ωB97X-D3(BJ) run on gaseous SiBr3OC(CH3)(O) finished: electric dipole moment = 2.48 D
rev-vdW-DF2 run on gaseous Zr(C5Me5)2H2, from the crystal with space group P21212, 8 formula units per primitive cell finished: electric dipole moment = 2.17 D, mean bond length ⟨d(Zr–C)⟩ = 2.518 Å
ωB97M-V without VV10//ωB97X-D3(BJ) run on gaseous MoCl5(thf), name: pentachloro(tetrahydrofuran)molybdenum finished: electric dipole moment = 6.17 D
ωB97M-V without VV10//ωB97X-D3(BJ) run on gaseous Mo(NCMe)2, name: bis(acetonitrile)molybdenum finished: electric dipole moment = 2.91 D
ωB97X-D3(BJ) run on gaseous Mo(CH3)2Cl3 finished: electric dipole moment = 0.54 D
ωB97X-D3(BJ) run on gaseous Pt(HCOO)F5 finished: electric dipole moment = 7.30 D
ωB97X-D3(BJ) run on gaseous Pt(C2H5)(CH3)2I(CO)2 finished: electric dipole moment = 4.45 D
rev-vdW-DF2 run on gaseous Lu(hmds)(C5Me5)2, from a hypothetical P-3 polymorph, 6 formula units per primitive cell, isotypic with the La analogue finished: electric dipole moment = 2.17 D, mean bond length ⟨d(Lu–N)⟩ = 2.209 Å, mean bond length ⟨d(Lu–C)⟩ = 2.630 Å
rev-vdW-DF2 run on gaseous Sm(C4H14NSi2)3(thf)2 (C4H14NSi2 has SMILES C[SiH](C)[N-][SiH](C)C), from the crystal with space group P21/c, 4 formula units per primitive cell finished: electric dipole moment = 1.45 D, mean bond length ⟨d(Sm–N)⟩ = 2.327 Å, mean bond length ⟨d(Sm–O)⟩ = 2.464 Å
rev-vdW-DF2 run on gaseous In2(NHtBu)2(NMe2)4, from a hypothetical P21/c polymorph, 2 formula units per primitive cell, isotypic with the Al analogue finished: electric dipole moment = 0.00 D, mean bond length ⟨d(In–N)⟩ = 2.157 Å
rev-vdW-DF2 run on gaseous Tl(C12H28NP2S2) (C12H28NP2S2 has SMILES CC(C)P(=S)(N=P([S-])(C(C)C)C(C)C)C(C)C), from the crystal with space group P-1, 2 formula units per primitive cell finished: electric dipole moment = 1.95 D, smallest harmonic vibrational wavenumber ν̃_min = 18 1/cm, mean bond length ⟨d(Tl–S)⟩ = 2.811 Å